DFT results

TiV2O6 (P42/mnm) / r²SCAN / calculated VBM–CBM gap: 0.08 eV
intermetallic Ra₈Hg₄Sn₃Bi (Pmm2, no. 25) / r²SCAN / shear modulus G: 12 GPa / Young modulus: 32 GPa
PaMn2 (Fd-3m) / r²SCAN / plasma frequency anisotropy ωp,mid/ωp,max along the principal axes: 1 / integrated solar absorptance A_sol of an optically flat surface: 34 % / luminous transmittance in daylight (10 nm film): 14 % / localized surface plasmon resonance quality factor −ε1/ε2 at 633 nm: 0.24 / optical reflectivity at a wavelength of 633 nm: 67 % / difference in reflectivity between polarization directions at a wavelength of 633 nm: 0 points
Ru₂HfSi (ruthenium hafnium silicide) (Fm3̄m, no. 225) / r2SCAN+rVV10 / formation energy per atom: -0.85 eV atom⁻¹